Calculated properties

* Ag1 In4(100) surface (I4/m), film 6.9 angstroms in thickness: HSE06 hybrid DFT (remark: doubtful) DOS within ~0.2 eV of E$_F$ 0.404 states/eV per atom
* Bi1 In1 Rh1(110) surface (F-43m), film 6.8 angstroms in thickness: DFT-LDA DOS within ~0.2 eV of E$_F$ 0.658 states/eV per atom
* Ru1 V2(001) surface (Cmcm), film 4.2 angstroms in thickness: r2SCAN meta-GGA DOS within ~0.2 eV of E$_F$ 1.143 states/eV per atom
* gallium antimonide (GaSb), (100) surface slab, ≈14 Å thick, Sb → As substitution at the outermost Sb sites: DFT (PBEsol) DOS within ~0.2 eV of E$_F$ 0.361 states/eV per atom
* As2 S1 Ti5(010) surface (Pbam), film 15.1 angstroms in thickness: r2SCAN meta-GGA DOS within ~0.2 eV of E$_F$ 0.704 states/eV per atom
* Hf4 Se1, (100) surface slab, approximately 8 Å thick: WC DOS within ~0.2 eV of E$_F$ 1.201 states/eV per atom
* Ag2 Cu3(101) surface (P4/mmm), film 8.3 angstroms in thickness: MS1 (remark: doubtful) DOS within ~0.2 eV of E$_F$ 0.333 states/eV per atom
* Ga2 Ni5 Pt2(100) surface (C2/m), film 10.5 angstroms in thickness: WC DOS within ~0.2 eV of E$_F$ 1.413 states/eV per atom
* Ag1 Al1 Cu5 Pt1(11-20) surface (R3m), film 4.2 angstroms in thickness: DFT (PBEsol) (remark: doubtful) DOS within ~0.2 eV of E$_F$ 0.436 states/eV per atom
* Ta5Mo2, (001) film, about 14 Å thick ({310} on the underlying cubic axes), with V for the outermost Ta: HSE06 hybrid DFT DOS within ~0.2 eV of E$_F$ 0.668 states/eV per atom
* Pd1 Rh2(0001) surface (P-3m1), film 19.8 angstroms in thickness: DFT (PBEsol) DOS within ~0.2 eV of E$_F$ 1.768 states/eV per atom
* Fe1 Ga3 Sc4(110) surface (P4/mmm), film 6.8 angstroms in thickness: r2SCAN+rVV10 DOS within ~0.2 eV of E$_F$ 0.780 states/eV per atom, spin polarization near the Fermi level -19.73 %, largest local spin magnetic moment μ$_{spin}$ 2.845 μ_B
* Ca2 In2 N1 Sr2(110) surface (I4$_1$/amd), film 9.1 angstroms in thickness: vdW-DF2 DOS within ~0.2 eV of E$_F$ 0.498 states/eV per atom
* Cr1 Ir2 Zn1(110) surface (P4/mmm), film 3.8 angstroms in thickness: vdW-DF-cx DOS within ~0.2 eV of E$_F$ 1.171 states/eV per atom
* Ta5 W1(010) surface (Cmmm), film 13.9 angstroms in thickness: HSE06 hybrid DFT DOS within ~0.2 eV of E$_F$ 1.011 states/eV per atom
* Mn1 Ta3 (P4/mmm): BEEF-vdW DOS within ~0.2 eV of E$_F$ 0.644 states/eV per atom, average Fermi velocity 5.616 10⁵ m/s
* HfNb4N5 (I4/m), (100) surface, 14.1 Å film: r2SCAN+SOC DOS within ~0.2 eV of E$_F$ 0.300 states/eV per atom
* La1 Pd1 Si1(11-20) surface (P6$_3$/mmc), film 4.2 angstroms in thickness: DFT (PBEsol) DOS within ~0.2 eV of E$_F$ 1.250 states/eV per atom
* Ag4 Ca1 Zn2 (I4/mmm): BLYP DOS within ~0.2 eV of E$_F$ 0.340 states/eV per atom
* Ca1 Y3(10-11) surface (P6$_3$/mmc), film 8.5 angstroms in thickness: HSE06 hybrid DFT DOS within ~0.2 eV of E$_F$ 1.516 states/eV per atom
* Fe1 Mn4 Ta5 (P4/mmm): DFT (PBEsol) DOS within ~0.2 eV of E$_F$ 0.389 states/eV per atom, spin polarization near the Fermi level 40.59 %, G$_{VRH}$ 109.2 GPa, Young's modulus (Voigt–Reuss–Hill average) 286.8 GPa, elastic tensor component C$_{11}$ 476.0 GPa, elastic tensor component C$_{12}$ 145.4 GPa
* In1 N1 Ti2(11-20) surface (R-3m), film 6.1 angstroms in thickness: DFT (PBEsol) DOS within ~0.2 eV of E$_F$ 0.690 states/eV per atom
* scandium monoselenide (ScSe) (P-6m2): rMS-RPBEl DOS within ~0.2 eV of E$_F$ 1.328 states/eV per atom, average Fermi velocity 2.416 10⁵ m/s
* AlB2-type BaGa2 (P6/mmm): r2SCAN+rVV10 DOS within ~0.2 eV of E$_F$ 0.567 states/eV per atom, average Fermi velocity 3.329 10⁵ m/s
* platinum (Pt) (I4/mmm), (110)-oriented surface, film 21.3 angstroms in thickness: DFT-LDA DOS within ~0.2 eV of E$_F$ 1.206 states/eV per atom
* Nb2WMo (F-43m), (110) surface, 9.0 Å film: DFT (PBEsol) (remark: doubtful) DOS within ~0.2 eV of E$_F$ 0.894 states/eV per atom
* Al1 Ni1 Sc2(110) surface (P4/mmm), film 11.3 angstroms in thickness: r2SCAN meta-GGA DOS within ~0.2 eV of E$_F$ 0.757 states/eV per atom
* Bi2 Ir1(001) surface (C2/m), film 5.8 angstroms in thickness: HSE06 hybrid DFT (remark: doubtful: the cells may differ in a second way, such as a distortion that only some of them made, so their differences needn't come from the stated change) DOS within ~0.2 eV of E$_F$ 0.511 states/eV per atom
* Au1 V8(110) surface (I4/mmm), film 18.8 angstroms in thickness: r2SCAN meta-GGA DOS within ~0.2 eV of E$_F$ 1.150 states/eV per atom
* Ti4IrCu (P4/mmm), (110) surface, 8.5 Å film: MGGAC DOS within ~0.2 eV of E$_F$ 0.811 states/eV per atom
* Cu1 Dy1 Sn1 (P6$_3$mc): v2-sregTM DOS within ~0.2 eV of E$_F$ 1.644 states/eV per atom, spin polarization near the Fermi level -90.33 %, largest local spin magnetic moment μ$_{spin}$ 4.745 μ_B
* Sc5ZrIn4 (P4/mmm), (110) surface, 9.3 Å film: HSE06 hybrid DFT (remark: doubtful: the cells may differ in a second way, such as a distortion that only some of them made, so their differences needn't come from the stated change) DOS within ~0.2 eV of E$_F$ 0.522 states/eV per atom